{"compound": "TiAlN2", "space_group": "I41/amd", "system": "Cl bound to the N vacancy, Cl next to 3 Al and 3 Ti and 2 N, including the vacancy's formation, Cl taken from HCl with release of H2, removed N referred to the pure element", "method": "PBEsol on rescaled r2SCAN geometries", "remark": "not checked against measurements", "E_sol (no ZPE) [eV]": 5.75, "solution energy including r2SCAN zero-point energy [eV]": 5.77}
{"compound": "hydroxylated m-ZrO2(-111) slab with 4.5 bridge-bonded OH per nm² of surface", "system": "C atom (in C12H10Co2O6; bonded to O and Co; one of 5 alike) of reacted dicobalt hexacarbonyl tert-butylacetylene (rearranged), coverage 0.75 per nm²", "method": "r2SCAN ΔSCF on r2SCAN+rVV10 geometries", "remark": "its lab check passed, but had no case like this; other products may be lower; less sure, as electrons probably drifted into a level that the hole pulls down", "EB(C 1s) (adsorbate-free surface E_vac = 0, calibrated to one experimental line) [eV]": 292.32}
{"compound": "substitutional Nb at a lattice site 0.7 Å below the stepped Rh(211) surface", "method": "BEEF-vdW on rescaled rev-vdW-DF2 geometries", "remark": "the same calculation in rev-vdW-DF2 missed its lab check on pure metals", "ΔE_sub (Nb from Nb(s), Rh to Rh(s)) [eV]": -1.68, "ΔE_seg (this site minus the equivalent site at 4.5 Å depth) [eV]": -0.01}
{"compound": "wurtzite GaN", "space_group": "P63mc", "system": "B on Ga's site next to interstitial Be, charge 0, C1 but nearly Cs symmetry, local vibrational mode: the 7th highest of 13, mostly of atoms other than the defect's B and Be, in a phonon gap", "method": "r²SCAN", "remark": "its lab check passed, but had no case like this", "harmonic frequency [cm-1]": 506}